Crystal  Symmetry  Theory  Result  experimental value
Cu1 F6 Fe1 Tl1  #5  r²SCAN+U  computed band gap 1.5 eV  -
LaTaCo  P4/nmm  r2SCAN  absorption of a small sphere in water (400 to 700 nm) 10 μm²/μm³; absorption of a small sphere in water (700 to 1350 nm) 5.1 μm²/μm³  -
NiPd4Pt2  Cmmm  r2SCAN  volume 15 Å³/atom  -
Ta2Nb4Si5  Ibam  r2SCAN  field gradient Vzz (Ta) -18.2 ×10²¹ V/m²; field gradient's asymmetry (Ta) 0.91; quadrupole coupling size (Ta) 1397 MHz; highest NQR line (Ta) 273 MHz  -
Br7 K1 Sr3  #12  r²SCAN+rVV10  nearest neighbours (Sr–Br) 2.98 Å; nearest neighbours (K–Br) 3.25 Å  -
indium(III) selenide  #141  HSE06  computed band gap with spin-orbit coupling 1.05 eV  In2Se3 (phase not stated): band gap 1.3 eV (indirect, bulk)
Ba2 In1 N1 Rh1  #123  r²SCAN+rVV10  electrons per atom (filled shells, In 5p) 2.4; band centre from the Fermi level (filled shells, In 5p) -1.03 eV; electrons per atom (filled shells, N 2p) 4.2; band centre from the Fermi level (filled shells, N 2p) -4.00 eV  -
Ca2 O1 Sn1 Sr1  #123  r2SCAN  computed band gap with spin-orbit coupling 0.00 eV  -